DFT results

α-cristobalite SiO2(101) with 4.9 single silanols per nm², band of the rock of CH3 bonded to Si (mixed with the antisymmetric Si-C stretch of CH3 bonded to Si; the 2nd highest in wavenumber of 3 such; 2 modes per cell) at the reacting site before the step O-SiMe3* + HfCl4 → O-HfCl3* + SiMe3Cl (earlier: SiMe3(NMe2) binds at O-H and loses NMe2 as HNMe2), 1.6 nm² cell / r2SCAN+rVV10 (remark: such values missed their lab check in r2SCAN+rVV10) / harmonic wavenumber of the band's lowest mode 758 cm-1 / harmonic wavenumber of the band's highest mode 768 cm-1